r2SCAN gives the V_{Sc}^{0} defect in ScInN2 in P3m1 ((0001) biaxial strain ε = -2%, 36-atom cell, relative to the pure elements) (remark: doubtful: it includes the strain energy of another functional's geometry) an E_f of 10.4 eV.
PET-OMat-S (machine-learned potential) gives the Ga_{Si} defect (site 1 of 2) in SnSiC2 in P3m1 (substituted fraction x = 1/8) a substitutional energy of 1.3 eV.
PBEsol predicts that In substituting for Cd in CdMgCl4 in I-4 (1 in 5) has a M_tot per cell of 1 μ_B and a largest local spin magnetic moment μ_spin of 0.240 μ_B.
In experiments on MoTe2 (P63/mmc), the ionisation energy is 4.9 eV ((0001) face, photoemission). rVV10 predicts that a nanosheet of 3R-MoTe2 in R3m (2 layers thick) (remark: doubtful) has a VBM depth below vacuum of 5.0 eV.